HSE06 on r2SCAN geometries run on gallium antimonide (No. 216), under hydrostatic tension (remark: on a coarse k-mesh that may miss the band edges) finished: band-gap energy at the highest point of the r2SCAN stress–strain curve = 0.00 eV
HSE06 run on tetragonal SrTiO3 (I4/mcm), Tc on Ti's site, charge +1, spin 1, about C1 symmetry, nucleus: Tc with 6 O at 1.89 to 2.01 Å, part of the defect and with the most spin (remark: not checked against measurements; some of the distortion may be the host's own) finished: ⁹⁹Tc nuclear quadrupole coupling constant (NQCC), eQV_zz/h = 24.9 MHz, nuclear quadrupole coupling asymmetry η = 0.01